crystal; space group; system; functional; minimum nearest-neighbour distance [angstrom]
monoclinic SrAuSbSe3; P2_1/m; -; GGA-PBEsol; 2.555
monoclinic HgSn3SbAs; P2_1/m; -; r2SCAN meta-GGA; 2.830
monoclinic Ti2TaW2Mo4; C2/m; -; r2SCAN meta-GGA; 2.644
monoclinic BaRh2Si2; P2_1/c; -; r2SCAN meta-GGA; 2.317
RuBiSb; P21/c; -; r2SCAN meta-GGA; 2.638
monoclinic Rb2TaF2Br4; C2/m; -; r2SCAN meta-GGA; 1.911
tetragonal MgCN2(1 1 0) surface; I-42d; 12.6 Å thick film; HSE06 hybrid DFT; 1.185
monoclinic Ti4TaRu; C2/m; -; r2SCAN meta-GGA; 2.529
BaGaSnSb3; P21/m; -; GGA-PBEsol; 2.709
monoclinic ZrCoSi; P2_1/m; -; r2SCAN meta-GGA; 2.300
monoclinic SrYCuSe3; P2_1/m; -; HSE06 hybrid DFT; 2.495
Cd2Zn3SSe4; C2; -; HSE06 hybrid DFT; 2.362
Ga2V2O7; C2/m; -; r2SCAN meta-GGA; 1.718
monoclinic SrIrCuO5; C2/c; -; r2SCAN meta-GGA; 1.859
K2N2Cl; C2/m; -; r2SCAN meta-GGA; 1.166
AgCu; P21/m; -; r2SCAN meta-GGA; 2.495
Ta9Nb2; C2/m; -; r2SCAN meta-GGA; 2.828
monoclinic Zr5NbC5; C2/m; -; r2SCAN meta-GGA; 2.248
monoclinic In2S3; P2_1/m; -; GGA-PBEsol; 2.516
monoclinic ordered CdS0.2Te0.8; Cm; -; HSE06 hybrid DFT; 2.563
Zr5Ru; C2/m; -; r2SCAN meta-GGA; 2.729
monoclinic BiSO3F; P2_1/m; -; GGA-PBEsol; 1.524
MnCoPt2Ni2; P2/m; -; r2SCAN meta-GGA; 2.574
monoclinic VNiGe; P2_1/m; -; r2SCAN meta-GGA; 2.370